Calculated properties

Calculations on C10H8Cl4O6Pb [C2/c, No. 15] with r2SCAN+rVV10 shifted to the HSE06 gap yield a long-wavelength refractive index of 1.73, an electronic dielectric constant of 2.98, a n(589 nm) of 1.76, a long-wavelength Δn of 0.159, a refractive-index anisotropy at 589 nm of 0.180 and an Abbe number of 26. Calculations on InAtBr2 [C2/m] with r2SCAN+rVV10 shifted to the HSE06 gap yield a long-wavelength refractive index of 2.21, an electronic dielectric constant of 4.87, a n(589 nm) of 2.36, a long-wavelength Δn of 0.175, a refractive-index anisotropy at 589 nm of 0.263 and a direct absorption edge (α = 1 μm⁻¹) of 2.71 eV. Calculations on HLiSe [Ama2, No. 40] with r2SCAN shifted to the HSE06 gap yield a long-wavelength refractive index of 1.83, an electronic dielectric constant of 3.36, a n(589 nm) of 1.88, a long-wavelength Δn of 0.050, a refractive-index anisotropy at 589 nm of 0.047 and an Abbe number of 26. Calculations on Li4US5 [I4/m] with r2SCAN shifted to the HSE06 gap with spin–orbit coupling yield a long-wavelength refractive index of 2.66, an electronic dielectric constant of 7.10, a n(589 nm) of 2.87, a long-wavelength Δn of 0.013, a refractive-index anisotropy at 589 nm of 0.087 and a direct absorption edge (α = 1 μm⁻¹) of 1.87 eV.